{"formula": "three-coordinated Ge defect (2 × Ge, 1 × O neighbors) near the interface of Ge(001) with HfO₂", "case": "0.4 Å into the Ge from interface 2, the lower (001) face of Ge against HfO2, total charge +1, reaction: Ge-H + H on an anion → bare Ge + H2", "xc": "r2SCAN + harmonic transition-state theory", "remark": "one path at one site in one model; the end is hardly a minimum; the end differs between HSE06 and r2SCAN; only H's modes are counted; no tunnelling; not checked against measurements", "reverse-rate isotope ratio, H over D, at T = 125 °C": 1.5, "reverse-rate isotope ratio, H over D, at T = 400 °C": 1.4}
{"formula": "gas-phase reaction Hf(MeCp)2Me(OMe) + NH3 → Hf(MeCp)Me(NH2)(OMe) + MeCpH", "xc": "CCSD(T)//PBE0-D3(BJ)", "remark": "not checked against measurements; the barrier from the reactants' complex may be much higher", "HTS − ΣH(separated reactants) at 298 K, one step [kJ/mol]": 136.9}
{"formula": "heterostructure of Al₂O₃ on 4H-SiC with (0001) substrate orientation", "case": "C atom (bonded to 3 Si at 1.82 to 1.85 Å and 1 Al at 2.33 Å; 0.0 Å from the defect's centre; 0.9 Å into the 4H-SiC from the interface at the C face (000-1) of 4H-SiC) at a C dangling bond (backed by three Si) (charge -1; 0.9 Å into the 4H-SiC from the interface at the C face (000-1) of 4H-SiC) in a stack", "xc": "PBEsol ΔSCF on HSE06 geometries", "remark": "atoms' shifts narrowly missed their lab check; one small model of the interface", "C 1s core-level shift relative to the same atom in the defect-free structure [eV]": -1.28, "initial-state part of the defect-induced C 1s BE shift (same atom, with vs. without the defect) [eV]": -0.90, "final-state relaxation contribution to the C 1s BE shift vs. the same atom with no defect [eV]": -0.38}
{"formula": "Hf₂Si₂O₅N₂ (amorphous)", "case": "reaction Hf-O + H2O → Hf-OH + H-O of one molecule with one Hf-O bond, attack at Hf bearing 6 O and 1 N, one 2.36 Å bond chosen as representative, leaving O attached to 3 Hf with its other bonds 91° and 124° from it", "xc": "transition-state theory on r2SCAN+rVV10", "remark": "not checked against measurements; a learned potential made the glass; other bonds change too; no tunnelling or back reaction", "log10 of the frequency factor in s⁻¹ at 25 °C, zero-point term included": 14.4, "log10 of the frequency factor in s⁻¹ at 400 °C, zero-point term included": 13.4, "log10 of the frequency factor in s⁻¹ at 900 °C, zero-point term included": 13.2}
{"formula": "*MoHF₅ + *H → *MoF₅ + *H₂ on Mo(110)", "xc": "harmonic transition-state theory on r2SCAN+rVV10//rev-vdW-DF2", "remark": "the same calculation in rev-vdW-DF2 missed its lab check on barriers; only an estimate, as no saddle converged", "200 °C forward rate constant per site at unit coverages, log10(k/s⁻¹)": 0.9, "300 °C forward rate constant per site at unit coverages, log10(k/s⁻¹)": 3.4, "400 °C forward rate constant per site at unit coverages, log10(k/s⁻¹)": 5.1, "log10 of the site-normalized backward rate constant in s⁻¹ at unit coverages, 300 °C": 4.8}
{"formula": "Ni₂Si", "sg": "#62", "case": "migration of the O interstitial, rate-limiting transition state for 3D diffusion, O with 1 Si and 2 Ni neighbors", "xc": "r2SCAN meta-GGA", "closest O-Si contact [Å]": 1.64, "closest O-Ni contact [Å]": 1.87, "shortest distance from O to any Si site of the undistorted host lattice [Å]": 1.31, "O jump distance [Å]": 1.90}
{"formula": "amorphous SiO2 with 4.1 Si-CH3 per nm²", "case": "etch step (*O)3Si(CH3) + HF(g) + H2O(g) → (*O)2SiF(CH3) + *OH + H2O(g) (HF breaking the Si-O back bond, with H2O as the proton's relay), at the Si that starts bonded to O at 1.62, O at 1.64, O at 1.67 and C at 1.85 Å, whose 1.62 Å bond breaks, 1.45 nm² cell", "xc": "transition-state theory on HSE06-D3(BJ)//r2SCAN+rVV10 with a CCSD(T) cluster correction", "remark": "r2SCAN+rVV10 missed its lab check on barriers; may include the release of crowding strain; one patch of a glass that a learned potential made; one site of one small amorphous model", "common logarithm of the rate coefficient in s⁻¹ for crossing the barrier from the adsorbed state at 25 °C": -7.1, "common logarithm of the rate coefficient in s⁻¹ for crossing the barrier from the adsorbed state at 250 °C": 0.5, "common logarithm of the rate coefficient in s⁻¹ for crossing the barrier from the adsorbed state at 600 °C": 4.5}
{"formula": "a-In₂O₃", "case": "O atom (bonded to 4 In; 3.58 Å from the defect) at interstitial H (charge -1; as a hydroxyl; nearest metals In at 2.6 Å, In at 2.7 Å, In at 2.8 Å, In at 2.9 Å and In at 3.0 Å)", "xc": "r2SCAN meta-GGA", "remark": "such values missed their lab check; a learned potential made the glass; metals trap two of the electrons, and in HSE06 such forms are almost never as stable as charge +1; includes a lasting rearrangement of the glass", "oxygen-17 quadrupolar coupling C_Q [MHz]": 1.96, "quadrupole asymmetry parameter η": 0.27}
{"formula": "reaction Ta(N(CH3)2)* → Ta(CH3NCH2)* + H* on Al-terminated Al3Ta(110)", "xc": "RPBE//rev-vdW-DF2", "remark": "the barrier may be too low, as DFT didn't follow the whole path", "activation energy from the adsorbed reactant [eV]": 0.87}
{"formula": "Ag_i in amorphous SiO₂", "case": "q = +1, mean over supercells", "xc": "HSE06 on r2SCAN geometries", "remark": "the same calculation in r2SCAN missed its lab check; a learned potential made the glass", "migration energy barrier to a distance of 10 Å, referenced to the lowest site [eV]": 0.48}
{"formula": "gas-phase reaction HfCp2Cl2 + cyclo[NHSiH2NHSiH2] → Hf(cyclo[NSiH2NHSiH2])Cp2Cl + HCl", "case": "second reactant: a molecular model of a silazane ring of two Si; surface modeled: silicon nitride", "xc": "transition-state theory with Eckart tunneling on ωB97M-V//ωB97X-D3(BJ)", "remark": "not checked against measurements; a structure keeps a stray imaginary mode", "base-10 logarithm of the limiting high-pressure rate constant k∞ in cm³ molecule⁻¹ s⁻¹ at 100 °C": -20.5, "base-10 logarithm of the limiting high-pressure rate constant k∞ in cm³ molecule⁻¹ s⁻¹ at 200 °C": -19.3, "base-10 logarithm of the limiting high-pressure rate constant k∞ in cm³ molecule⁻¹ s⁻¹ at 300 °C": -18.6, "base-10 logarithm of the limiting high-pressure rate constant k∞ in cm³ molecule⁻¹ s⁻¹ at 400 °C": -18.2}
{"formula": "a-Al₂O₃ (7.2 OH/nm²)", "case": "reaction [C6H5O]* + MoO2Cl2 → Cl* + [C6H5O]MoO2Cl at a full inhibitor layer of phenol (bound by phenol + OH* → C6H5O* + H2O; 3.6 per nm²), slab cell with a surface area of 1.11 nm²", "xc": "r2SCAN+rVV10", "remark": "not checked against measurements; from a constrained structure, not a true saddle; one patch of a glass that a learned potential made; the products lie above the transition state; the slab has a lower form", "ETS relative to the separated reactants [eV]": 0.15}
{"formula": "monoclinic HfO₂", "sg": "#14", "case": "Ru replacing Hf, charge -3, spin 1/2, about C1 symmetry, nucleus: Ru with 4 O at 2.02 to 2.13 Å and 1 Hf at 2.67 Å, part of the defect and with the most spin", "xc": "HSE06 hybrid DFT", "remark": "this charge is never the stable one", "spin-up minus spin-down electron count in the atom's Voronoi cell [electrons]": 0.938, "spin-up minus spin-down s occupation in the atom's PAW sphere [electrons]": 0.022, "p-orbital spin population in the atom's PAW sphere [electrons]": 0.001, "d-projected spin magnetization within the atom's PAW sphere [electrons]": 0.778}
{"formula": "reaction in water with HF and Si(OH)₃(OSi(OH)₃) as reactants and SiF(OH)₃ and Si(OH)₄ as products", "case": "1 M undissociated species in pure water, implicit solvent only", "xc": "LC-ωPBE-D3(BJ)/SMD//B3LYP-D4", "remark": "checked against only a few measurements; the continuum hydrates HF too weakly", "G(products) − G(reactants) at 25 °C [kJ/mol]": -31.2}
{"formula": "otherwise clean Si(001)-2×1", "case": "reaction GeH3* → GeH2* + H* (decomposition of an adsorbed fragment; the group's H moves to a surface Si atom that is three or more bonds from its site, and its Ge atom bonds to a surface Si atom that is two bonds from its site) at the two atoms of one dimer (Si-GeH3 and Si-H), 2.36 nm² cell", "xc": "r2SCAN+rVV10", "remark": "not checked against measurements; the path was followed in a higher electronic state", "ΔE_rxn [eV]": -0.83}
{"formula": "BaAg2As2", "sg": "I4/mmm", "case": "r2SCAN structure", "xc": "LAK", "Fermi velocity averaged over the Fermi surface [×10⁵ m/s]": 4.36}
{"formula": "gaseous RhH(PF3)4", "case": "name: hydridotetrakis(trifluorophosphine)rhodium", "xc": "binary-encounter-Bethe (BEB) theory on Hartree-Fock orbitals with an ωB97M-V threshold", "remark": "not checked against measurements; Hartree-Fock's electronic state may differ from DFT's", "total ionisation cross section σ_ion for 10 eV electrons [Å²]": 0.107, "total ionisation cross section σ_ion for 12 eV electrons [Å²]": 0.553, "total ionisation cross section σ_ion for 15 eV electrons [Å²]": 1.42, "total ionisation cross section σ_ion for 20 eV electrons [Å²]": 3.54, "total ionisation cross section σ_ion for 30 eV electrons [Å²]": 10.5, "total ionisation cross section σ_ion for 50 eV electrons [Å²]": 18.7}
{"formula": "(111) surface of BaF₂", "case": "reaction Ba(acac)* + F* + Hacac(g) → Ba(acac)2* + HF(g) at a top Ba atom (originally bonded to 7 F), A = 1.48 nm² per surface cell", "xc": "r2SCAN+rVV10", "remark": "not checked against measurements", "ΔE of ligand uptake [eV]": 0.14}
{"formula": "cyclo-C(CHCH₃)CHCHCHCHCH adsorbed on Ru(101̄1)", "xc": "rev-vdW-DF2", "shortest adsorbate-to-substrate C–Ru bond distance [Å]": 2.15, "maximum C-C bond length within the adsorbate [Å]": 1.51}
{"formula": "1T-HfS₂", "sg": "#164", "case": "interstitial Mg, Δμi = 0 for all elements, relative to the elemental phases", "xc": "rev-vdW-DF2 with HSE06 band edges", "remark": "a lower state may be missing; not checked against measurements", "defect formation energy E^f for a mid-gap Fermi level [eV]": -2.56, "equilibrium charge state for a mid-gap Fermi level [e]": 2}
{"formula": "CaSi", "sg": "#63", "case": "jump of one host Si atom into a neighboring Si vacancy, jump vector (0, -0.14, -0.5) in fractional coordinates, jump length 2.44 Å", "xc": "RPBE + a wind-force scattering model", "remark": "the same calculation in r2SCAN missed its lab check", "wind effective valence times resistivity, K, with the current parallel to the atomic jump (negative sign for a wind force along the electron flow) [uOhm cm]": -419}
{"formula": "gaseous AlH", "case": "name: aluminium monohydride", "xc": "binary-encounter-Bethe (BEB) theory on Hartree-Fock orbitals with an ωB97M-V threshold", "remark": "not checked against measurements", "Maxwellian electron-impact ionization rate coefficient at Te = 2 eV [m³/s]": 7.2e-16, "Maxwellian electron-impact ionization rate coefficient at Te = 3 eV [m³/s]": 3.8e-15, "Maxwellian electron-impact ionization rate coefficient at Te = 5 eV [m³/s]": 1.6e-14, "Maxwellian electron-impact ionization rate coefficient at Te = 10 eV [m³/s]": 5.5e-14}
{"formula": "MoSi₂", "sg": "#139", "case": "free-standing 0.45 nm thick (110) film, 2 monolayers, 300 K, transport along [11̄1̄]", "xc": "PBEsol + non-self-consistent spin-orbit coupling on rescaled r2SCAN geometries", "remark": "not checked against measurements", "Sharvin conductance per unit width [G₀/nm]": 4.36, "ballistic electrical conductance divided by cross-section area [×10¹⁵ S/m²]": 0.748, "specific ballistic conductance (G/A) divided by its bulk value": 4.82, "conductivity relative to bulk at the same constant relaxation time": 2.87}
{"formula": "gas-phase ion-pair formation e⁻ + HCOOMe → CH2OCHO⁺ + H⁻ + e⁻", "case": "parent molecule: methyl formate", "xc": "CCSD(T)//ωB97X-D3(BJ)", "remark": "not checked against measurements", "thermodynamic energy threshold E_thr at 0 K [eV]": 11.26}
{"formula": "gaseous SeO2F2", "case": "name: difluorodioxoselenium", "xc": "ωB97X-D3(BJ)", "Hirshfeld charge of the selenium atom [e]": 0.79, "Hirshfeld charge on each O atom [e]": -0.29, "Hirshfeld charge on each F atom [e]": -0.10}
{"formula": "Zn-doped wurtzite GaN with 18.8% cation substitution and compensating N vacancies on 6.25% of N sites", "case": "zero stress, one Ga₃₉Zn₉N₄₅ special quasirandom structure (SQS)", "xc": "r2SCAN+rVV10", "remark": "not checked against measurements", "piezoelectric coupling coefficient kt^2 [%]": 2.3}
{"formula": "Al₂Ti", "sg": "#65", "case": "Ti-rich by 0.2 at.%, lattice parameter a smaller than b", "xc": "RPBE + transition-state theory with r2SCAN vibrations", "remark": "the same calculation in r2SCAN missed its lab check on diffusion in compounds; a lower path may exist", "Arrhenius activation energy of the b-axis net-transport diffusion coefficient (not the tracer one) of Ti at 300 °C [eV]": 2.77, "lg D of Ti parallel to b at 100 °C, mass-transport diffusivity rather than tracer diffusivity, D in cm² s⁻¹": -41.1, "lg D of Ti parallel to b at 300 °C, mass-transport diffusivity rather than tracer diffusivity, D in cm² s⁻¹": -28.0, "lg D of Ti parallel to b at 400 °C, mass-transport diffusivity rather than tracer diffusivity, D in cm² s⁻¹": -24.4}
{"formula": "amorphous In-Zn-O with In:Zn = 5:1", "case": "O atom (bonded to 2 In and 1 Zn; to 3 In and 1 Zn without the defect; 2.82 Å from the defect) at interstitial H (charge -1; as H on metal; nearest metals Zn at 1.6 Å, In at 1.9 Å, In at 2.9 Å, Zn at 3.1 Å and In at 3.5 Å)", "xc": "r2SCAN meta-GGA", "remark": "not checked against measurements; a learned potential made the glass; usually not the lowest form at this charge; without the cell's charged background, about 0.2 eV higher per unit of positive charge; with the core hole its sign may differ", "initial-state contribution to the O 1s binding energy shift from the average over O atoms in the defect-free film [eV]": -0.18, "change in the atom's initial-state O 1s binding energy on introducing the defect [eV]": -0.37}
{"formula": "the reaction CH2CH* → CH2* + CH* on Si-terminated TaSi2(10-12)", "xc": "rev-vdW-DF2", "r‡(C–C), breaking bond [Å]": 1.96, "ν_imag of the transition state (magnitude, slab frozen) [cm-1]": 367, "Q_ads^TS (Bader, net) [e]": -1.85, "ZPE correction to Ea,fwd [eV]": -0.08}
{"formula": "hexagonal La₂O₃", "sg": "#164", "case": "P replacing La, at the chemical-potential limit giving the lowest formation energy, Δμ(P) = -0.6 eV, Δμ(La) = -3.03 eV (elemental references)", "xc": "r2SCAN with HSE06 band edges", "remark": "not checked against measurements", "defect formation energy ΔHD,q (q = +2, EF = EV) [eV]": -4.59, "defect formation energy ΔHD,q (q = 0, EF = EV) [eV]": 2.81, "defect formation energy E^f for a mid-gap Fermi level [eV]": 0.69}
{"formula": "tetragonal P42/nmc ZrO₂ with Gd substituting 6.25% of the cation sites and charge-compensating vacancies on 1.56% of the O sites", "case": "epitaxial constraint: polar phase (001), biaxial strain +1%, orientation of lowest energy for this phase, 1 SQS, Zr₃₀Gd₂O₆₃", "xc": "r2SCAN+rVV10", "Q_Bader(Gd), mean [e]": 2.23, "Q_Bader(Zr), mean [e]": 2.69, "Q_Bader(O), mean [e]": -1.35}
{"formula": "CH₃C(CH₂)NCCH₂(ads) on CoSi₂(111) with Si termination", "xc": "optB88-vdW//rev-vdW-DF2", "remark": "the same calculation in rev-vdW-DF2 missed its lab check on binding energies", "harmonic Gibbs free energy of adsorption at 10 Pa and 200 °C [eV]": -0.78, "harmonic Gibbs free energy of adsorption at 10 Pa and 300 °C [eV]": -0.48, "harmonic Gibbs free energy of adsorption at 10 Pa and 400 °C [eV]": -0.18}